Simulation summary

| Formula | Symmetry | System | Functional | Remark | Result |
|---|---|---|---|---|---|
| C substituting for O together with added F near the amorphous SiO2/amorphous InGaZnO4 interface (structural model 2) | - | in the amorphous InGaZnO4, 2.0 Å away from interface 1 | HSE | one site in one model; includes a wider rearrangement of the stack; an unsure charge correction; not checked against measurements | E_reaction (passivation, F2 reservoir) at EF = E_midgap of amorphous InGaZnO4, negative for exothermic -1.59 eV; defect passivation energy using HF precursor, 1/2 H2 released, mid-gap Fermi level of amorphous InGaZnO4 (negative = energy released) 1.31 eV |
| NiAl (nickel monoaluminide) | Pm-3m, cubic | vacancy-mediated Fe diffusion, substitutional on the Al site, paired with V_Al | optB86b-vdW on r2SCAN geometries | the same calculation in r2SCAN missed its lab check | activation energy for diffusion with a frozen-in vacancy concentration 2.18 eV |
| Ga2LiRu | Fm-3m, cubic | - | LAK | not checked against measurements | spin-summed Fermi surface area 34.7 Å⁻²; ⟨vF⟩ 8.10 ×10⁵ m/s; g(EF), electronic density of states per atom at the Fermi level 0.386 states/(eV atom) |
| amorphous In-Ga-O with In:Ga = 3:1 | - | O atom (bonded to 3 In and 1 Ga; 2.98 Å from the defect) at an O vacancy (charge 0; the missing O was bonded to 3 In; nearest metals In at 1.8 Å, In at 2.2 Å, In at 2.3 Å, In at 2.8 Å and Ga at 3.8 Å) | r²SCAN | not checked against measurements; a learned potential made the glass; with the core hole its sign may differ | initial-state ΔBE(O 1s) vs. the O mean in the defect-free film 0.11 eV; O 1s binding energy shift without final-state effects, relative to the same atom in the absence of the defect -0.11 eV |
| Si (Fd-3m) with Bi on 1.56% of the Si sites (7.7×10²⁰ cm⁻³) | - | periodic array of neutral dopants, at the undoped r2SCAN lattice | r²SCAN | the same calculation in HSE06 missed its lab check | optical effective mass change with SOC relative to the value without SOC (undoped host, rigid bands, equal electron count) 0.0 % |
| trimethylindium (TMIn) adsorbed on a bare Ir(111) slab | - | coverage 0.98 per nm², reacted: split into InCH3 (on Ir) and 2 × CH3 (on Ir), 2 In-C bonds opened | rev-vdW-DF2 | the same calculation in r2SCAN+rVV10 missed its lab check | reactive chemisorption energy, gas-phase reference (negative = exothermic) -3.37 eV |
| amorphous SiO2 surface bearing 4.1 OH groups per nm² | - | reaction O-H* + HfCl4 → O-HfCl3* + HCl at a full inhibitor layer of bis(dimethylamino)dimethylsilane (bound by SiMe2(NMe2)2 + H* → SiC4H12N* + C2H7N; 2.1 per nm²), 1.45 nm² supercell | ωB97M-V//r2SCAN+rVV10 | not checked against measurements; one patch of a glass that a learned potential made; the slab has a lower form; the top may be a constrained point on the way into the layer | ΔE‡ relative to the separated reactants -0.77 eV; TS energy on the inhibited surface relative to that on the uninhibited surface, each at its best site -0.06 eV |
| orthorhombic antipolar ZrO2 (space group No. 61, Pbca) containing scandium on 18.8% of its cation sites and charge-balancing oxygen vacancies on 4.69% of its O sites | - | fully relaxed, single Zr26Sc6O61 SQS | GGA-PBEsol | not checked against measurements | computed electronic band gap (counting any defect levels) 3.68 eV |
| gaseous Ti(NH2)(NMe2)2 | - | name: amidobis(dimethylamido)titanium | ωB97M-V//ωB97X-D3(BJ) | - | ΔE_relax (cation, neutral geometry → cation geometry) -0.25 eV |
| H-decorated O vacancy near the interface of amorphous HfO2 on amorphous In2O3 | - | in the amorphous HfO2, 2.0 Å away from interface 1 | r²SCAN | one site in one model; one charge is only metastable; the passivant doesn't stay bonded at the defect; the same calculation in HSE06 missed its lab check | trap energy ET − EV for the +3/+1 transition, with respect to the a-In2O3 valence band 2.18 eV |
| Be-doped rock-salt MgO (1 Be replacing Mg in 16 formula units) | - | (001) film clamped to the lattice of TiN, space group Cm, pseudocubic axes a ≤ b | GGA-PBEsol | not checked against measurements; includes local shifts around the defects | avg. Mg polar shift ∥ a 0.018 Å; average polar displacement of Mg along b 0.018 Å; mean polar displacement Δ_Mg along c 0.017 Å; P_ion (formal charges) 11.1 μC/cm2 |
| adsorbate layer of CHC on NiSi2(111) with Si termination | - | surface cell area 1.15 nm² | optB88-vdW//rev-vdW-DF2 | not checked against measurements | mean reaction energy per adsorbate for forming the adlayer from CH4(g) and H2(g), at 0.9 nm⁻² 3.68 eV |
| isolated system of one neutral scandium atom and one neutral lutetium atom | - | lowest electronic state found, head-on collision, vs. center-of-mass energy | scalar-relativistic CCSD(T) | not checked against measurements | closest-approach distance at 1000 eV 0.606 Å |
| [MnCl(OH)(H2O)4] in water | - | high-spin octahedral, S = 5/2 | B3LYP-D4/C-PCM with no outer waters | a structure keeps a stray imaginary mode | oxygen–hydrogen bond length for the most positive hydrogen 0.971 Å; zero-point energy 283.8 kJ/mol; CN_Mn 6 |
| a regular Si-O bond near the interface of monoclinic HfO2(001) on amorphous SiO2 | - | 0.6 Å into the amorphous SiO2 from interface 1, total charge 0, reaction: Si-O + H2O → Si-OH + H-O | HISS + transition-state theory with a kT/h prefactor | one path at one site in one model; the bonds that change differ from those named; not checked against measurements | log10(k_forward [s⁻¹]), ZPE included, at 125 °C -7.0; log10(k_forward [s⁻¹]), ZPE included, at 400 °C 1.4; base-10 logarithm of the reverse rate constant (s⁻¹) including zero-point energy at 125 °C -5.7; base-10 logarithm of the reverse rate constant (s⁻¹) including zero-point energy at 400 °C 2.1 |
| gaseous GaHF⁻ | - | singlet, anion of: fluorohydridogallium | ωB97X-D3(BJ) | - | gallium–hydrogen distance 1.734 Å; gallium–fluorine distance 1.884 Å; angle between the Ga–F and Ga–H bonds 95 ° |
| a regular Ga-O bond near the interface of amorphous Al2O3 on amorphous InGaZn4O7 | - | 0.3 Å into the amorphous InGaZn4O7 from interface 1, total charge 0, reaction: Ga-O + H2 → Ga-H + H-O | HSE06 + transition-state theory with a kT/h prefactor | one path at one site in one model; an end point may not be fully relaxed; the products have a lower arrangement; not checked against measurements | base-10 logarithm of the reverse rate constant (s⁻¹) including zero-point energy at 125 °C 10.2; base-10 logarithm of the reverse rate constant (s⁻¹) including zero-point energy at 400 °C 11.5 |
| one B atom filling a single Sc vacancy in the top atomic layer of the Sc-terminated (010) facet of ScSi | - | axes c < a < b, B relaxes off the site | r2SCAN+rVV10 on rescaled rev-vdW-DF2 geometries | the same calculation in rev-vdW-DF2 missed its lab check on pure metals | E_form(B_Sc) with respect to BH3(g) − 3/2 H2(g) and solid Sc 2.59 eV |
| Si0.5Ge0.5(100)-(2×1):H surface with one H bonded to each dimer atom | - | recoil ejection of GeH from the surface, kick 25° from the outward normal at a random open azimuth to the group GeH as a whole, which has 2 Ge-Ge and 1 Ge-Si bonds to the surface and whose Ge lies 1.45 Å below the highest atom, 1.22 nm² cell at 0 K | r²SCAN | - | mean length of its Ge-Ge bonds to the surface (before the kick) 2.45 Å; pre-recoil Ge–Si bond distance between the kicked species and the surface 2.45 Å; Ge-H bond length within the group (before the kick) 1.54 Å; Q_Bader(group) before recoil -0.08 e |
| N vacancy in the near-interface region of Si3N4 on polar-face GaN | - | Si3N4/GaN interface #1 (Ga-polar, (0001)), 3.7 Å on the amorphous Si3N4 side, bonded to 3 Si | r²SCAN | one site in one model; a metastable level in HSE06; the defect moves or rebonds away from this site; includes a wider rearrangement of the stack; not converged with the cell's size; the same calculation in HSE06 missed its lab check | +1/0 CTL relative to the GaN VBM 1.93 eV; 0/-1 CTL relative to the GaN VBM 1.71 eV |
| aqueous-phase displacement of H2O from the [FeCl(H2O)5]²⁺ ion by Cl⁻ to form [FeCl2(H2O)4]⁺ | - | - | PBE0-D3(BJ)/SMD//B3LYP-D4 with 12 explicit outer waters | the same calculation in ωB97M-V/SMD missed its lab check; the method's mean absolute error on like measurements is 2.2 log units | binding constant expressed as log10 K at 25 °C -2.3 |
| diamond cubic elemental silicon | Fd-3m, cubic | (Fe_i + Zn_Si) complex, charge -1, spin 3/2, about C3v symmetry, nucleus: Si with 4 Si at 2.34 to 2.39 Å and 1 Fe at 2.46 Å, 2.46 Å from the atom with the most spin, mean of 3 alike | DD-PBE0 on HSE06 geometries | the isotropic part lacks core polarization | A_iso(²⁹Si) -0.35 MHz; anisotropic ²⁹Si hyperfine constant b (A∥ = a + 2b) 1.32 MHz |
| dissociation of adsorbed SiH4 into SiH3* and H* on Si-terminated t-MoSi2(112) (tetragonal) | - | - | optB88-vdW//rev-vdW-DF2 | not checked against measurements | ΔrE for separately adsorbed species -1.06 eV |
| the gas-phase ligand exchange MoO2I2 + Al(CH3)3 → MoO2(CH3)I + Al(CH3)2I | - | - | ωB97X-D3(BJ) | - | entropy of activation at 298 K and 1 bar (singlet pathway, from separated reactants) -190.9 J/(mol K); ΔE_ZPE (singlet TS minus separated reactants) 5.7 kJ/mol |
| Ti ad-cluster of 5 atoms on Al(111) | - | without surface reaction | r2SCAN+rVV10 | this method missed its lab check; a larger cell may hold a lower, longer shape; rests on an intact structure that is metastable against reacting with the surface; the program warned about an electronic state | energy of the heaped or upright form less the flat-lying form 0.45 eV |
| aqueous-phase conversion of [Ge(C2H3O2)(OH)4]⁻ to [Ge(C2H3O2)(OH)5]²⁻ that consumes H2O and liberates H⁺ | - | ligand, in any protonation state: acetate | ωB97M-V/SMD//B3LYP-D4 with 12 explicit outer waters plus a DLPNO-CCSD(T) correction found without them | the same calculation in ωB97M-V/SMD missed its lab check; the method's mean absolute error on like measurements is 1.9 log units | dissociation constant (pKa, 25 °C) 13.4 |
| Cl on O's site in a stack of orthorhombic Hf0.5Zr0.5O2 between TiN(111) electrodes with 5.6 more O per nm² | - | 1.5 Å from the electrode's outer plane at interface 1, at a site bonded to 2 Hf + 3 Ti, 6.3×10¹³ per cm² | LAK | one site in one model | Bader electrons gained by the electrode from the defect 0.48; Q_Bader(Cl) -0.85 e |
| gas-phase reaction GeMe3(OiPr) → GeMe3 + OiPr | - | - | ωB97M-V//PBE0-D3(BJ) | not checked against measurements | enthalpy of bond dissociation at 298 K 393.5 kJ/mol; ΔG_rxn at 298 K and 1 bar 340 kJ/mol; ΔG_rxn at 500 K and 1 bar 301 kJ/mol; ΔG_rxn at 700 K and 1 bar 263 kJ/mol |
| gaseous MnBr(CO)4 | - | name: bromotetracarbonylmanganese | ωB97X-D3(BJ) | - | net atomic charge of manganese in the Hirshfeld scheme 0.03 e; net atomic charge of bromine in the Hirshfeld scheme -0.21 e; min. signed Hirshfeld charge on one CO ligand 0.02 e; most positive Hirshfeld fragment charge of any coordinated CO 0.07 e |
| one Sc atom on free-standing graphene with a Stone-Wales defect | - | - | rev-vdW-DF2 on r2SCAN+rVV10 geometries | the same calculation in r2SCAN+rVV10 missed its lab check | depth of the deepest binding site below the free-atom energy (positive if bound) 3.17 eV; ETS − E_free atom for penetration through the sheet 1.41 eV; energy of the most strongly bound site measured from the adatom state on the pristine sheet -1.63 eV; transition-state energy for passing through the sheet, relative to an adatom on the pristine sheet 2.95 eV |
| gaseous Te(NH2) | - | name: amidotellurium | ωB97M-V//ωB97X-D3(BJ) | not checked against measurements | ionization energy without geometry relaxation 8.22 eV; vertical electron affinity 1.19 eV; adiabatic electron affinity EA_ad 1.54 eV; first VDE of the corresponding monoanion 1.66 eV |
| ZnInGaO4 (IGZO) | R3m, rhombohedral | Cd_Ga center | DD-RSH-CAM | a lower state may be missing; the carriers may be the host's own; a charge may not be stable; a further charge may be stable; this method missed its lab check | upper limit of the stable charge-state range 1 e |